Simulation summary

Formula & Space group & System & Theory & Remark & Result \\
\hline
HBr adsorbed on hydroxylated α-Al2O3(1-102), with 4.1 terminal OH and 4.1 bridging OH per nm² & - & coverage 0.82 per nm², intact & ωB97M-V//r²SCAN+rVV10 & not checked against measurements; at best metastable, as a reacted form is lower in r2SCAN+rVV10 & ΔE_ads (negative means binding) -0.44 eV \\
(2×1)-O on Mo(110), 0.5 ML, threefold hollow adsorption & - & band of the symmetric Mo-N stretch of N bonded to two C and two Mo (mixed with the torsion of CH3 bonded to N; motion of the slab's own bonds; one mode per cell) at the reacting site after the step SiMe3(NMe2) → SiMe3* + NMe2*, 1.1 nm² surface cell & r²SCAN+rVV10 & such values missed their lab check in r2SCAN+rVV10; the product may have lower forms; less sure, as it couples to atoms that were held & harmonic vibrational frequency 345 cm^-1; harmonic band position after H → D exchange 312 cm^-1 \\
MeCpH adsorbed on Al-terminated D023-ZrAl3(110) & - & MeCpH: 1-methylcyclopentadiene & optB88-vdW//rev-vdW-DF2 & the same calculation in rev-vdW-DF2 missed its lab check & binding energy to the surface (negative if bound) -1.22 eV; energy of formation from CH4(g) and H2(g) 5.23 eV \\
the second intermediate in the aqueous cleavage of the Si-Ge bond of SiH2(GeH3)-GeH3 (a cluster model of SiGe) by HF with H3O⁺ & - & 3 further explicit waters, etchant at 1 mol/L, its parts already together, associative path; at this point: with the bond broken and a new group on the center & ωB97M-V/SMD//B3LYP-D4 & - & Wiberg bond index of the Si–Ge bond to the leaving group 0.08; q_IAO(central Si) 0.85 e; IAO charge on the leaving Ge -0.27 e; Si-F Wiberg bond order (new bond) 0.52 \\
tetragonal lead(II) titanate & - & Mo in an interstitial position & DFT-r2SCAN & - & closest molybdenum–oxygen distance, charge state +1 2.06 Å; closest molybdenum–oxygen distance, charge state 0 2.06 Å \\
pre-reaction complex of the gas-phase protolysis MoBr4 + (CH3)3CNH2 → Mo((CH3)3CNH)Br3 + HBr & - & triplet multiplicity & PW6B95-D3(BJ)//ωB97X-D3(BJ) & not checked against measurements & H(298 K) − ΣH(free reactants, 298 K) -95.8 kJ mol⁻¹ \\
aqueous cleavage of the Si-Ge bond of Si(OH)2-Ge on an edge of a ten-atom cage cut from silicon and capped with H, as on a (100) face, with Si elsewhere (a cluster model of SiGe) by F⁻ & - & 3 additional explicit water molecules, 1 M etchant, associative mechanism & B3LYP-D4/C-PCM & this method missed its lab check; ωB97M-V's barriers for Ge and SiGe are far above those from measured etch rates & free energy rise between the two structures that determine the ωB97M-V barrier (25 °C) 50.7 kJ mol⁻¹ \\
a-SiO2 surface at a coverage of 4.1 OH/nm² & - & band of the rock of CH3 bonded to N (the 2nd highest in wavenumber of 3 such; one mode per cell) at the reacting site before the step O-H* + (O)2Hf(C5H5)(NMe2)* → (O)3Hf(C5H5)* + HNMe2 (earlier: HfCp(NMe2)3 binds at O-H and loses NMe2 as HNMe2, then the grafted group loses NMe2 as HNMe2 to another O-H), 1.5 nm² surface cell & DFT-PBEsol & such values missed their lab check in r2SCAN+rVV10; one small patch, and a learned potential made the glass & harmonic vibrational frequency 1099 cm^-1 \\
amorphous multicomponent oxide with In, Ga and Zn cations in a mole ratio of 2:1:2 & - & In atom (bonded to 4 O at 1.99 to 2.10 Å), defect-free quenched configuration #6 & HSE06 on r²SCAN geometries & such values missed their lab check, which had only other elements; a learned potential made the glass; the sign means little, as η is near 1 & ¹¹⁵In NQCC (C_Q) -242 MHz \\
monoclinic zirconium(IV) oxide & - & N–Y complex (N_O–Y_Zr), charge -1, spin 1/2, on the O site with 4 Zr at a mean 2.21 Å, about C1 symmetry, nucleus: N with 3 Zr at 2.17 to 2.25 Å and 1 Y at 2.46 Å, part of the defect and with the most spin & PBEsol on HSE06 geometries & this charge is never the stable one & a_iso(¹⁴N) 13.7 MHz; axial part b of the ¹⁴N hyperfine interaction (A∥ = a_iso + 2b) 31.3 MHz; ¹⁴N quadrupole coupling constant e²qQ/h 5.32 MHz; local spin population from Voronoi analysis 0.716 electrons \\
Ge(100)-(2×1), with one Br on each dimer atom & - & etch step (*Ge)GeBr3 + HBr(g) → *GeH + GeBr4(g) (HBr breaking the last Ge-Ge back bond; once the site has reacted with 2 HBr), 1.28 nm² cell & r²SCAN+rVV10 & includes the strain of a crowded layer; may include the relief of strain in an etched pit & newly formed Ge–H bond distance in the product state 1.53 Å \\
monoclinic HfO2 & P21/c & interstitial Ir, charge 0, spin 1/2, about C1 symmetry, nucleus: Ir with 4 O at 2.07 to 2.47 Å and 4 Hf at 2.51 to 2.83 Å, part of the defect and with the most spin & DFT-HSE06 & transition-metal guests' couplings missed their lab check; this charge is never the stable one; much of the isotropic part may be the PAW potential's error; the PAW potential made test molecules' isotropic parts too large; the orbital term is left out, and may be large; the isotropic part lacks core polarization; in a test radical the isotropic part was over 25% off the all-electron value & principal ¹⁹³Ir hyperfine coupling constant (smallest in magnitude) 174 MHz; iridium-193 hyperfine tensor eigenvalue with the second-largest absolute value 215 MHz; largest-magnitude principal value of the ¹⁹³Ir hyperfine tensor 223 MHz \\
molybdenum monocarbide (MoC) & P-6m2, no. 187 & vanadium in an interstitial position & DFT-r2SCAN & - & Bader charge on V 0.70 e; V magnetic moment 0 Bohr magnetons; V_rel 14.3 Å3; d_min(V-C) 2.17 Å; d_min(V-Mo) 2.25 Å \\
C substituting for O near the a-HfO2/a-InGaZnO4 interface & - & depth in a-InGaZnO4 = 6.1 Å, relative to interface 1 & DFT-r2SCAN & one site in one model; shallow levels aren't counted; includes a wider rearrangement of the stack & charge state stable throughout the band gap of amorphous InGaZnO4 6 e \\
amorphous multicomponent oxide with In, Ga and Zn cations in a mole ratio of 5:1:6 & - & O atom (neighbours Zn at 1.90 Å (which has 4 O), Zn at 1.90 Å (4 O), Zn at 2.00 Å (4 O), Zn at 2.05 Å (4 O)), defect-free, melt-quenched sample 6, broadened by 1 eV, energy scale aligned to the experimental peak of ZnO & LAK with a full core hole on r²SCAN geometries & such values missed their lab check; a learned potential made the glass & leading-edge position of the O K-edge XAS at σ_abs = 0.25 Mb 532.04 eV; absorption-weighted mean photon energy ⟨E⟩ at the O K edge from 528 to 548 eV 538.63 eV; location of the 1st of 4 maxima in the O K-edge absorption cross-section 534.0 eV; hν at the 2nd of 4 O K-edge absorption maxima 537.0 eV; O K-edge XANES peak position (peak 3 of 4) 543.5 eV; energy of the 4th of 4 peaks in the oxygen K-edge X-ray absorption spectrum 545.5 eV \\
the reaction H2* → 2 H* on Si-terminated TaSi2(10-12) precovered with 15.7 H per nm² & - & 1.53 nm² cell & rev-vdW-DF2 & this method missed its lab check on clean surfaces' barriers; the layer has a lower arrangement that the search missed; the surface itself rearranges; counts from the reactant's rearranged layer; the search may have missed a lower arrangement of the layer; DFT didn't follow the whole path & TS energy vs. gas-phase reactant 0.96 eV \\
amorphous multicomponent oxide with In, Ga and Zn cations in a mole ratio of 4:1:1 & - & O atom (bonded to 4 In; 3.83 Å from the defect) at interstitial H (charge -1; as H on metal; nearest metals In at 1.8 Å, Zn at 2.0 Å, In at 2.6 Å, Ga at 3.0 Å and Ga at 3.2 Å) & HSE06 on r²SCAN geometries & such values missed their lab check; a learned potential made the glass; usually not the lowest form at this charge & ¹⁷O quadrupolar coupling constant C_Q -2.09 MHz \\
the gas-phase reaction ReMe(CO)5 → Re(CO)5 + Me & - & - & a collision-limit estimate on CCSD(T)//PBE0-D3(BJ) & not checked against measurements & common logarithm of an upper bound on the high-pressure-limit rate constant in s⁻¹ at 200 °C -8.8; common logarithm of an upper bound on the high-pressure-limit rate constant in s⁻¹ at 300 °C -4.1; common logarithm of an upper bound on the high-pressure-limit rate constant in s⁻¹ at 400 °C -0.8 \\
Ga segregated at the Σ9 (221)[1-10] symmetric tilt grain boundary in fcc Cu & - & area per solute atom of 0.77 nm² & DFT-r2SCAN & only its sign was checked against measurements & solute-induced change in the work of separation per solute atom in the Rice-Wang model, lowest-energy site on either fracture surface (negative = embrittling) -0.37 eV; change in work of separation per area, solute in the most favourable surface site on either side of the fracture -0.08 J m-2 \\
amorphous InGaZnO4 of low density (4.75 g/cm³) & - & Zn atom (with a share of the trapped electrons; neighbours O at 1.97, 2.06 and 2.10 Å; nearest metal Ga at 2.45 Å; 2.72 Å from the defect) at interstitial H (charge -1; as a hydroxyl; nearest metals Zn at 2.6 Å, Zn at 2.7 Å, In at 3.0 Å, Ga at 3.5 Å and In at 3.8 Å) & DFT-r2SCAN & a learned potential made the glass; the structure isn't a minimum in HSE06; metals trap two of the electrons, and in HSE06 such forms are almost never as stable as charge +1; includes a lasting rearrangement of the glass & s-electron gain inside the atomic sphere vs. the same atom with no defect 0.07 \\
CoCl2 adsorbed on Si-terminated CoSi2(111) precovered with 5.4 CH3 per nm² & - & 1.12 nm² cell & optB88-vdW//rev-vdW-DF2 & the same calculation in rev-vdW-DF2 missed its lab check on clean surfaces; the surface itself rearranges; the layer rearranges into a lower form than its reference & binding energy to the surface (negative if bound) -3.88 eV; ΔΔE_ads vs. clean surface (positive = weaker binding) -0.51 eV \\
hydroxylated (111) surface of bixbyite Y2O3 with a bridging OH density of 3.1 nm⁻² & - & band of the symmetric Mo-O stretch of O bonded to Mo and Y (one mode per cell) at the reacting site after the step O-H* + MoO2Cl2 → O-MoO2Cl* + HCl, 1.9 nm² surface cell & rev-vdW-DF2 & the product may have lower forms & ⟨d⟩ of the stretching bonds 1.738 Å \\
Pt2Al3 & P-3m1, no. 164 & freestanding (0001) thin film (t = 3.11 nm), 30-atomic-layer slab, Al-terminated on both sides, unrelaxed spacing of 0.97 Å to the subsurface Pt layer & PBEsol on rescaled r²SCAN geometries & not checked against measurements & excess energy with respect to bulk at 0 K 0.103 eV atom⁻¹; (E − E_bulk)/A at 0 K (A the nominal surface area) 1.61 J m-2 \\
amorphous InGaO_x (In/Ga = 1/2) & - & O atom (bonded to 2 In and 1 Ga; 3.08 Å from the defect) at an O vacancy (charge +2; the missing O was bonded to 2 In and 2 Ga; nearest metals Ga at 2.3 Å, In at 2.4 Å, Ga at 2.4 Å, In at 2.4 Å and Ga at 3.3 Å) & DFT-r2SCAN & not checked against measurements; a learned potential made the glass; without the cell's charged background, about 0.2 eV higher per unit of positive charge; with the core hole its sign may differ & initial-state chemical shift of the O 1s binding energy from its mean in the defect-free film -0.54 eV; ΔEB(O 1s, initial state) with respect to the same site in the defect-free cell 0.07 eV \\